{"formula": "Hf₆NiSb₂", "sg": "P31m, No. 157", "xc": "DFT (PBE)", "mean density of states in a window of roughly ±0.4 eV centred on EF [states/eV per atom]": 0.636}
{"formula": "Sr₃Cd₂InAl₆Sb₃", "sg": "P31m, No. 157", "xc": "DFT (PBEsol)", "mean density of states in a window of roughly ±0.4 eV centred on EF [states/eV per atom]": 0.323}
{"formula": "alpha-Ta₂C", "sg": "P3̄m1, No. 164", "case": "neutral interstitial H atom (Hᵢ), 27-atom supercell", "xc": "DFT (PBEsol)", "mean density of states in a window of roughly ±0.4 eV centred on EF [states/eV per atom]": 0.271}
{"formula": "cuprostibite (Cu₂Sb)", "case": "Ge at the Sb position (Ge_Sb), on 1 of 8 sublattice sites", "xc": "AM05", "mean density of states in a window of roughly ±0.4 eV centred on EF [states/eV per atom]": 0.301}
{"formula": "PtPdSi₂", "sg": "Pmc2₁, No. 26", "case": "Bi at the Si position (Bi_Si) (next to 4 Pd, 2 Pt and 2 Si), on 1 of 16 sublattice sites", "xc": "r²SCAN+D3(BJ)-ATM", "mean density of states in a window of roughly ±0.4 eV centred on EF [states/eV per atom]": 0.257}
{"formula": "Hf₂VSe₆", "case": "two-dimensional crystal", "xc": "DFT (PBE)", "mean density of states in a window of roughly ±0.4 eV centred on EF [states/eV per atom]": 0.434, "spin polarisation near the Fermi level [%]": 74.67, "largest local magnetic moment (spin contribution) [Bohr magnetons]": 1.208}
{"formula": "SbVS₄", "sg": "P6̄m2, No. 187", "case": "Hg at the Sb position (Hg_Sb), on 1 of 4 sublattice sites", "xc": "PBE+D3(BJ)", "mean density of states in a window of roughly ±0.4 eV centred on EF [states/eV per atom]": 0.626, "spin polarisation near the Fermi level [%]": -11.24, "largest local magnetic moment (spin contribution) [Bohr magnetons]": 0.480}
{"formula": "Sr₂AgAuP₂", "sg": "P6̄m2, No. 187", "case": "neutral P on the Ag site (P_Ag), 24-atom supercell", "xc": "DFT (PBE)", "mean density of states in a window of roughly ±0.4 eV centred on EF [states/eV per atom]": 0.129}
{"formula": "TiTaSi₄", "sg": "Amm2, No. 38", "case": "neutral Si vacancy defect (Vac_Si) (site 2 of 4), 30-atom supercell", "xc": "rev-vdW-DF2", "mean density of states in a window of roughly ±0.4 eV centred on EF [states/eV per atom]": 0.337}
{"formula": "Li₃Ga₂", "sg": "R3̄m, No. 166", "case": "Al at the Ga position (Al_Ga), on 1 of 14 sublattice sites", "xc": "DFT (PBE)", "mean density of states in a window of roughly ±0.4 eV centred on EF [states/eV per atom]": 0.179}
{"formula": "TaMoSe₃Te", "sg": "P3m1, No. 156", "case": "Bi at the Te position (Bi_Te), on 1 of 4 sublattice sites", "xc": "DFT (PBE)", "mean density of states in a window of roughly ±0.4 eV centred on EF [states/eV per atom]": 0.357}
{"formula": "TiNbAlC", "sg": "P3̄m1, No. 164", "xc": "DFT (PBEsol)", "mean density of states in a window of roughly ±0.4 eV centred on EF [states/eV per atom]": 0.346}
{"formula": "Ta₂Si₃C₅", "sg": "P3m1, No. 156", "case": "B at the C position (B_C) (site 5 of 5), 20% B doping", "xc": "LAK", "remark": "doubtful", "mean density of states in a window of roughly ±0.4 eV centred on EF [states/eV per atom]": 0.236}
{"formula": "Mo₆IrNi", "sg": "Pm3̄, No. 200", "xc": "DFT (PBE)", "mean density of states in a window of roughly ±0.4 eV centred on EF [states/eV per atom]": 1.143}
{"formula": "Ti₂IrPdSi₄", "sg": "Pm, No. 6", "case": "neutral Ir vacancy defect (Vac_Ir), 32-atom supercell", "xc": "DFT (PBEsol)", "mean density of states in a window of roughly ±0.4 eV centred on EF [states/eV per atom]": 0.505}
{"formula": "PtCuAl₄", "sg": "R3̄m, No. 166", "case": "neutral Al vacancy defect (Vac_Al) (10-fold site), 24-atom supercell", "xc": "DFT (PBEsol)", "mean density of states in a window of roughly ±0.4 eV centred on EF [states/eV per atom]": 0.356}
{"formula": "LiGaTe₂", "sg": "R3m, No. 160", "case": "neutral Te vacancy defect (Vac_Te) (next to 1 Ga and 3 Li), 28-atom supercell", "xc": "DFT (PBEsol)", "mean density of states in a window of roughly ±0.4 eV centred on EF [states/eV per atom]": 0.059}
{"formula": "VAl", "sg": "P4/mmm, No. 123", "xc": "DFT (PBEsol)", "mean density of states in a window of roughly ±0.4 eV centred on EF [states/eV per atom]": 0.754}
{"formula": "TiMoSi₄", "sg": "P2/c, No. 13", "case": "neutral Ti vacancy defect (Vac_Ti), 24-atom supercell", "xc": "LAK", "mean density of states in a window of roughly ±0.4 eV centred on EF [states/eV per atom]": 0.331}
{"formula": "SnSiGe₂", "sg": "Pm, No. 6", "case": "Sb at the Ge position (Sb_Ge) (site 4 of 6), 8.33% Sb doping", "xc": "r2SCAN meta-GGA", "remark": "doubtful", "mean density of states in a window of roughly ±0.4 eV centred on EF [states/eV per atom]": 0.153}
{"formula": "Ga4N3As", "sg": "P3m1", "case": "Ge substituting for As, 1 in 4", "xc": "DFT-LDA", "mean density of states in a window of roughly ±0.4 eV centred on EF [states/eV per atom]": 0.104}
{"formula": "SnGe5", "sg": "P3m1", "case": "neutral H interstitial, 24-atom cell", "xc": "DFT (PBEsol)", "remark": "doubtful", "mean density of states in a window of roughly ±0.4 eV centred on EF [states/eV per atom]": 0.156}
{"formula": "FeB-type HfSi", "sg": "Pnma", "xc": "DFT-LDA", "mean density of states in a window of roughly ±0.4 eV centred on EF [states/eV per atom]": 0.284}
{"formula": "rock-salt VO", "sg": "Fm3̄m, No. 225", "xc": "DFT (PBEsol)", "mean density of states in a window of roughly ±0.4 eV centred on EF [states/eV per atom]": 1.117}